Simulation summary

Pt2AgGa in P4/mmm, neutral Ag_Ga defect, 32-atom cell / r2SCAN meta-GGA / density of states within about 0.4 eV of the Fermi level: 0.253 states/eV per atom
CoCN2 in P63/mmc, neutral C_N defect, 32-atom cell / HSE06 hybrid DFT / density of states within about 0.4 eV of the Fermi level: 0.247 states/eV per atom